La3CmO4Cl4 in Pmm2; DFT-r2SCAN; electrons per atom (filled shells, Cm 5f): 7.1; band centre from the valence band top (filled shells, Cm 5f): -0.70 eV; electrons per atom (filled shells, O 2p): 4.7; band centre from the valence band top (filled shells, O 2p): -1.64 eV; electrons per atom (filled shells, Cl 3p): 5.4; band centre from the valence band top (filled shells, Cl 3p): -2.31 eV
LaAu10Al2 in Fmmm; DFT-r2SCAN; electrons per atom (filled shells, La 5d): 2.0; band centre from the Fermi level (filled shells, La 5d): -3.63 eV; electrons per atom (filled shells, La 4f): 0.2; band centre from the Fermi level (filled shells, La 4f): -2.71 eV; electrons per atom (filled shells, Au 5d): 9.7; band centre from the Fermi level (filled shells, Au 5d): -4.85 eV
SrNi2Si2 in Fddd; DFT-r2SCAN; electrons per atom (filled shells, Ni 3d): 8.9; band centre from the Fermi level (filled shells, Ni 3d): -2.50 eV; electrons per atom (filled shells, Si 3p): 3.2; band centre from the Fermi level (filled shells, Si 3p): -3.23 eV
LaAu7Zn5 in Imm2; DFT-r2SCAN; electrons per atom (filled shells, Zn 3d): 10; band centre from the Fermi level (filled shells, Zn 3d): -7.79 eV
Y3Zn3Ga in Imm2; DFT-r2SCAN; electrons per atom (filled shells, Ga 4p): 2.9; band centre from the Fermi level (filled shells, Ga 4p): -2.19 eV
SrYAuTe3 in Pnma; r²SCAN+rVV10; electrons per atom (filled shells, Y 4d): 1.9; electrons per atom (filled shells, Au 5d): 9.8; band centre from the valence band top (filled shells, Au 5d): -4.43 eV; electrons per atom (filled shells, Te 5s): 1.8; band centre from the valence band top (filled shells, Te 5s): -11.32 eV; electrons per atom (filled shells, Te 5p): 4.8
ScNi2Rh in P4/mmm; DFT-r2SCAN; electrons per atom (filled shells, Sc 3d): 2.0; band centre from the Fermi level (filled shells, Sc 3d): -2.50 eV; electrons per atom (filled shells, Ni 3d): 8.8; band centre from the Fermi level (filled shells, Ni 3d): -1.79 eV; electrons per atom (filled shells, Rh 4d): 8.4; band centre from the Fermi level (filled shells, Rh 4d): -2.55 eV
hexagonal GST124; r²SCAN+rVV10; electrons per atom (filled shells, Ge 4s): 1.9; band centre from the valence band top (filled shells, Ge 4s): -7.57 eV; electrons per atom (filled shells, Ge 4p): 2.2; electrons per atom (filled shells, Sb 5s): 1.9; band centre from the valence band top (filled shells, Sb 5s): -9.24 eV; electrons per atom (filled shells, Sb 5p): 2.8